Q: What does DFT-r2SCAN give for hexagonal O₈U₃?
A: The bulk elastic modulus is 175 GPa.

Task: estimate the r2SCAN+rVV10 result for B₁₂NaO₅Si₂ (space group C2/m).
Answer: net spin moment 0.00 μB/atom